Simulation summary

Task: estimate the HISS result for an O vacancy with added H near the interface of SiO2 on relaxed Si0.25Ge0.75(001) (0.0 Å into the amorphous SiO2 from interface 1) (remark: one site in one model; the same calculation in HSE06 missed its lab check).
Answer: +1/-1 trap level above the Si0.25Ge0.75 valence band edge 0.53 eV